| Compound | Space group | System | Method | Remark | Density of states within about 0.2 eV of the Fermi energy [states/eV per atom] |
|---|---|---|---|---|---|
| Ta₃WHfC₅ | Imm2 | lattice parameters set to Ta₃WVC₅ values | PBEsol | - | 0.310 |
| Si₃CGe₂ | P3m1 | under biaxial strain of +2.25% in the (0001) plane | PBEsol | doubtful | 0.111 |